First-principles data

crystal; symmetry; functional; remark; ΔH_f [eV per atom]
GaAl3As2Bi2; Cm; DFT (r2SCAN); -; -0.23
CsCaSCl; R3m; r2SCAN+rVV10+SOC; -; -2.27
MnHfO3; R-3; SCAN; doubtful: it includes the strain energy of another functional's geometry; -3.08
OsPSb; Pmn21; DFT (r2SCAN); -; -0.29